Computed values

According to PET-MAD-S 1.6 (machine-learned potential), CuGaPCl (space group R3m) (+1.5% uniaxial strain along [0001]) has a V/N of 20.4 Å^3/atom.

According to LDA, Mo2SSe3 (space group P3m1) (+2.4% uniaxial strain along [0001]) has a V/N of 19.4 Å^3/atom.